Calculated properties

Mg4TeSe3 (#160), (0001) in-plane biaxial strain of -3%
functional: GGA-PBE
hole mass (harmonic mean over directions): 0.464 m_e
energy relative to the unstrained cell: 12.84 meV/atom
mean in-plane stress, positive in tension: -2.458 GPa